Calculated properties

* m-Hf0.5Zr0.5O2 (010) slab in vacuum (P21/c, 6 cation layers), Hf and Zr in alternate planes, with 2 × (O replaced by 2 F) on each face per 27 Å² cell: r2SCAN on r2SCAN+rVV10 geometries (remark: not checked against measurements) surface energy (mean of both faces, relative to the crystal and free HF and H2O at 0 K) -1.21 J/m², energy relative to the bulk monoclinic (P21/c) phase and free HF and H2O at 0 K -333.8 meV per cation, energy change from the bare film (per O replaced by 2 F, taking up HF and giving off H2O, negative if favorable) -2.216 eV, magnitude of the difference between its faces' vacuum levels 0.01 eV
* unsupported orthorhombic SnO2(100) film (α-PbO2 type, Pbcn, 6 cation layers), indexed on a 4.7 × 5.7 × 5.2 Å cell, with 2 HF taken up on each face per 30 Å² cell: one-shot HSE06 on r2SCAN+rVV10 orbitals and geometries (remark: not checked against measurements) surface energy (mean of both faces, relative to the crystal and free HF at 0 K) -0.58 J/m², energy relative to the bulk rutile (P42/mnm) phase and free HF at 0 K -122.1 meV per cation, energy of the crystal that it was cut from relative to the bulk rutile (P42/mnm) phase 59.5 meV per cation, energy change from the bare film (per HF taken up, negative if favorable) -2.227 eV
* Ni2Si(111) (#62), outer planes as cut: Ni2/Si/Si/Ni at depths of 0.0/0.2/0.4/1.0 Å, axes: 5.0 × 3.7 × 7.0 Å: rev-vdW-DF2 (remark: not checked against measurements) surface energy (at mid-range chemical potentials) 2.36 J/m², surface energy (Si-poor limit) 2.28 J/m², surface energy (Si-rich limit) 2.43 J/m²
* Pca2_1 ZrO2 (111) slab in vacuum (4 cation layers), polar axis c, with 1 × (OH⁻ added on the positive face and H⁺ added on the negative face) per 46 Å² cell: LDA on r2SCAN+rVV10 geometries (remark: not checked against measurements) surface energy (mean of both faces, relative to the crystal and free H2O at 0 K) 1.10 J/m², energy relative to the bulk monoclinic (P21/c) phase and free H2O at 0 K 431.5 meV per cation, energy of the crystal that it was cut from relative to the bulk monoclinic (P21/c) phase 40.1 meV per cation, energy change from the bare film (per pair of charges put on the faces, taking up H2O, negative if favorable) -2.327 eV